{"formula": "Ba2Sr2SeTe3", "sg": "Cmmm", "xc": "HSEsol", "remark": "doubtful: it includes the strain energy of another functional's geometry", "excess enthalpy over a mechanical mixture of Cmmm Ba4SeTe3 and Cmmm Sr4SeTe3 [meV per atom]": 14.82}